DFT results

Task: estimate the r2SCAN meta-GGA result for tetragonal Y2TiIr4Ge3 (P-4m2, tetragonal).
Answer: real part ε1 of the complex permittivity for 633 nm light 9.0 and imaginary dielectric function ε2(633 nm) 15